Task: estimate the GGA-PBEsol result for Pt7Rh3 (space group P3m1).
Answer: theoretical bandgap 0.00 eV

Task: estimate the GGA-PBE result for delta-MoN (space group P63mc) (+2.25% biaxial strain in the (0001) plane, other dimensions held).
Answer: density of electronic states g(E) within roughly 0.4 eV on either side of the Fermi level 0.385 states/eV per atom

Task: estimate the SevenNet-l3i5 (machine-learned potential) result for ordered SnZr0.5Ti0.5O3 (space group Pmm2).
Answer: average volume per atom 14.5 Å³/atom

Q: What does LDA give for RuSi (space group Fm-3m)?
A: The average volume per atom is 14.0 Å³/atom.

Q: What does GGA-PBEsol give for HfZr3O8 (space group P4/mmm) (at 5 GPa)?
A: The lattice parameter a is 3.552 Å, the c-axis length is 10.05 Å, the mass density is 7.596 g/cm3 and the average distance from each atom to its closest neighbor is 2.173 Å.

Q: What does GGA-PBE give for hexagonal ZnTe (space group P63mc) (remark: doubtful)?
A: The low-frequency dielectric constant is 11.6.
Experimentally, ZnTe (F-43m) has a static permittivity of 10.1 (300 K).

Q: What does GGA-PBEsol give for tetragonal BaTiO3 (space group P4mm) (+3.6% shear strain between [110] and [001])?
A: The low-frequency dielectric constant is 53.9.
As measured, unstrained BaTiO3 (P4mm) has a static permittivity of 1200 (at 3 GHz).

Task: estimate the PBE+D3(BJ) result for ordered W0.75Mo0.25SSe (space group Pm).
Answer: theoretical E_g^dir 1.194 eV